Simulation summary

VCu5 (Cmmm) | HSE06 (remark: not the ground state; doubtful: the cell isn't fully relaxed) | net magnetic moment: 0.49 μB per atom
CuMoO4-III (P-1), -4.5% biaxial strain in the (010) plane | PBEsol (remark: not the ground state; doubtful: two programs disagree under PBEsol) | net magnetic moment: 0.00 μB per atom
NiCo2Pt (P4/mmm) | optB88-vdW | net magnetic moment: 1.15 μB per atom
rhombohedral BiFeO3 (R3c), +2% equibiaxial strain in (10-10) | DSH | net magnetic moment: 0.00 μB per atom [observed: BiFeO3 (perovskite): saturation moment per atom 0.01 μB (in a saturating field, 5 K, weak ferromagnetism of canted antiferromagnet, epitaxial film, SQUID magnetometry)]
Heusler NbCo2Al (Fm-3m), -0.8% equibiaxial strain in (001) | rSCAN | net magnetic moment: 0.50 μB per atom [observed: unstrained NbCo2Al (L2_1, Fm-3m): saturation moment per atom 0.338 μB]
Mn2RhB2 (Cmmm) | vdW-DF-cx | net magnetic moment: 1.11 μB per atom
WCu3 (Pm-3m) | AM05 | net magnetic moment: 0.13 μB per atom
CrCu4In (F-43m) | GAM | net magnetic moment: 0.66 μB per atom
LiFe2IO6 (R3), at the lattice parameters of LiNi2IO6 | LDA | net magnetic moment: 0.00 μB per atom
Fe3PbGe2 (P-6m2) | PBEsol | net magnetic moment: 0.76 μB per atom
Sr2CuI6 (C2/m) | PBEsol | net magnetic moment: 0.10 μB per atom
Ni5In (Cmmm) | PBEsol | net magnetic moment: 0.22 μB per atom
Ba3Fe2S6 (I4/mmm) | optPBE-vdW (remark: not the ground state) | net magnetic moment: 0.79 μB per atom
YMnCo4 (F-43m) | r²SCAN | net magnetic moment: 1.71 μB per atom
FePtPdNi5 (P4/mmm) | HSE06 | net magnetic moment: 1.07 μB per atom
YTiBr2Cl4 (P1) | LDA | net magnetic moment: 0.12 μB per atom